| Crystal | Case | Theory | Remark | Isotropic ²⁷Al hyperfine coupling a [MHz] | Axial ²⁷Al hyperfine coupling b (A∥ = a + 2b) [MHz] |
|---|---|---|---|---|---|
| aluminum nitride (AlN) | vacancy on the Al sublattice, charge -1, spin 1, about Cs symmetry, nucleus: Al with 4 N at 1.86 to 1.90 Å, 1.89 Å from the atom with the most spin | PBEsol on HSE06 geometries | the isotropic part lacks core polarization | -9.50 | 0.53 |
| alpha-Al₂O₃ | C at the O position, charge -1, spin 1/2, about C2 symmetry, nucleus: Al with 6 O at 1.86 to 1.96 Å, 4.67 Å from the atom with the most spin, mean of 2 alike | DD-PBE0 on HSE06 geometries | the isotropic part lacks core polarization | 8.46 | 0.93 |